DFT results

WTiO4 (space group P21), (001) surface, 15.2 Å film by PBEsol → EA 5.87 eV
Cd3Se2Te(010) surface (space group Imm2), 13.2 Å thick film by HISS → EA 4.06 eV
TiSn3S7Se (space group Pm), sheet, 1 layer thick by LDA → EA 6.13 eV
AgCd2GaSe4(010) surface (space group Cm), 8.4 Å thick film by r2SCAN+D4 → EA 4.22 eV
Rb2LiTiCl6 (space group P-3m1), (10-10) surface, 6.0 Å film by r2SCAN → EA 3.28 eV
PbGeI4 (space group C2/m), sheet, 1 layer thick by r2SCAN → EA 3.73 eV
orthorhombic perovskite ScCrO3(001) surface, 10.0 Å thick film by HISS (remark: not the ground state) → EA 2.31 eV
CaB2C2(100) surface (space group I4/mcm), 8.0 Å thick film by r2SCAN → EA 3.34 eV
SiGe (space group Pmma), (001) surface, 16.6 Å film, hydrogen-capped by LDA → EA 3.97 eV
HgTlCl(100) surface (space group P4/nmm), 10.9 Å thick film by HSE12 → EA 3.61 eV
β-YF3-type YbF3(010) surface, 16.9 Å thick film by SCAN+rVV10 (remark: 4f levels left out) → EA 1.66 eV
MgSnSi2O6, neutral Mg-on-Si antisite in a sheet, 30-atom cell by HSEsol (remark: doubtful) → EA 4.55 eV
LiBa2CuP2 (space group P-6m2), (11-20) surface, 10.7 Å film by r2SCAN → EA 2.10 eV
CsVCl6 (space group F-43m), (110) surface, 17.7 Å film by LDA → EA 6.31 eV
TlHClBr (space group Cm), (010) surface, 10.0 Å film by r2SCAN → EA 2.30 eV
Mg2Cd2ZnS5 (space group Imm2), (100) surface, 4.0 Å film by r2SCAN → EA 3.34 eV